First-principles data

diamond-cubic Ge in Fd-3m, Bi on Ge's site next to C on Ge's site, at the measured lattice, charge +1 by r2SCAN (remark: such values missed their lab check; one k-point can split like atoms by about 0.3 eV) → mean initial-state Ge 2p binding energy shift of 3 atoms at 2.7 Å from the defect centre, relative to the pristine crystal 0.61 eV, mean initial-state Ge 2p binding energy shift of 3 atoms at 3.4 Å from the defect centre, relative to the pristine crystal 0.43 eV, mean initial-state Ge 2p binding energy shift of 5 atoms at 4.0 Å from the defect centre, relative to the pristine crystal 0.25 eV, mean initial-state Ge 2p binding energy shift of 3 atoms at 4.8 Å from the defect centre, relative to the pristine crystal 0.16 eV, mean initial-state Ge 2p binding energy shift of 2 atoms at 5.3 Å from the defect centre, relative to the pristine crystal 0.26 eV